{"compound": "orthorhombic Ba3GeO", "space_group": "Pnma, no. 62", "system": "Ba diffusion via vacancies, ion charge: 2, path: the easiest that leads in all three directions", "method": "r²SCAN+rVV10 on a learned potential's paths", "3D migration barrier [eV]": 0.47}